Calculated properties

## orthorhombic Ca<sub>2</sub>BaNa<sub>3</sub>P<sub>2</sub>Sb (Amm2)
GGA-PBEsol results
remark: doubtful
static relative permittivity: 26.6